{"compound": "InLa5Se4 (100) surface", "space_group": "I4/m, #87", "method": "r2SCAN+rVV10", "γ_surf [J/m^2]": 0.91}
{"compound": "In3Sr (20-21) surface", "space_group": "P6_3/mmc, #194", "method": "r2SCAN", "remark": "perhaps lowered by a distortion", "γ_surf [J/m^2]": 0.54}
{"compound": "MgS8Sc6 (11-2) surface", "space_group": "P-1, #2", "method": "r2SCAN", "γ_surf [J/m^2]": 0.61}
{"compound": "AgSbTe (100) surface", "space_group": "Pnma, #62", "method": "r2SCAN+rVV10", "γ_surf [J/m^2]": 0.33}